[r2SCAN with the coupling to phonons] Ta2V3Ge [R-3m]: r2SCAN Sommerfeld coefficient = 18.71 mJ/(mol K²)
[r²SCAN] SrCaVMoO6 [P21]: D_calc = 5.25 g/cm³, E_compound − E_competing phases = 18 meV/atom, cohesive energy = 5.96 eV/atom, total density of states (TDOS) at E_F = 0.16 per eV per atom